DFT results

HSE06 predicts that PrO4N in Aem2 (remark: 4f levels left out) has a computed bandgap of 4.68 eV.
HSE06 gives C8H14N2O9 in P21 a computed bandgap of 6.13 eV.
r2SCAN+rVV10 gives UIn2Te3 in C2/m a computed bandgap of 0.00 eV.
r2SCAN+rVV10 gives Bi5In4Mg3 in C2/m a computed bandgap of 0.00 eV.
HSE06 gives TlBeCrS3 in Cmcm a computed bandgap of 1.72 eV.
HSE06 gives Pb2(CN2)Br2 in C2/m a computed bandgap of 3.14 eV.
r2SCAN predicts that IrCo3 in Pmm2 has a computed bandgap of 0.00 eV.
GW (G0W0@r2SCAN) gives Ga2InN3 in Cmc2_1 a computed bandgap of 2.28 eV.
HSE06 predicts that KSi2O3N in P6322 has a computed bandgap of 5.59 eV.
r2SCAN+U predicts that TaUBaO6 in P-31c has a computed bandgap of 2.30 eV.
HSE06 gives In2PbI2Br2 in C2/m a computed bandgap of 1.95 eV.
HSE06 gives ZrAg2Rb2Se4 in C222 a computed bandgap of 2.55 eV.
HSE06 predicts that LaSbO3 in P2_1/m has a computed bandgap of 2.31 eV.
HSE06 predicts that ZnIn2SnSb4 in I-42m has a computed bandgap of 0.41 eV.
HSE06 gives SrNiPaS3 in Cmcm a computed bandgap of 0.65 eV.
HSE06 predicts that Rb6BrF5 in C2/m has a computed bandgap of 6.31 eV.
HSE06 predicts that YDyLi2S4 in P2/m (remark: 4f levels left out) has a computed bandgap of 2.87 eV.
HSE06 gives NbBaF6 in R-3m a computed bandgap of 2.27 eV.
r2SCAN predicts that RbZn4As2P in P4/mmm has a computed bandgap of 0.16 eV.
Experiment gives In0.25Ga0.75Sb (alloy, F-43m) a band gap of 0.5 eV (polycrystal, 300 K, electrical and optical). r2SCAN+rVV10 gives ordered In0.25Ga0.75Sb in P-43m a computed bandgap of 0.19 eV.
HSE06 gives Ba2CdS2I2 in I4/mmm a computed bandgap of 0.96 eV.
HSE06 gives Pd2Te in I4/mmm a computed bandgap of 0.00 eV.
HSE06 predicts that Ag4GeO5 in I4 has a computed bandgap of 0.55 eV.
HSE06 predicts that FeMnK2Cl6 in I4/m has a computed bandgap of 3.66 eV.
r2SCAN gives PtAg3 in P4/mmm a computed bandgap of 0.00 eV.
HSE06 predicts that In2CuAgTe4 in I-42m has a computed bandgap of 0.72 eV.
HSE06 gives NiOHF in R3m a computed bandgap of 5.38 eV.
HSE06 predicts that InNaGeSe4 in I-4 has a computed bandgap of 2.69 eV.
HSE06 predicts that ordered Cs0.5Rb0.5Li2As in Pmm2 has a computed bandgap of 1.30 eV.
HSE06 predicts that MnZnPr2O6 in C2/m (remark: 4f levels left out) has a computed bandgap of 3.47 eV.
HSE06 gives okayamalite (Ca2SiB2O7) a computed bandgap of 7.72 eV.
HSE06 gives Ru3Sc3Ge2P in P-62m a computed bandgap of 0.00 eV.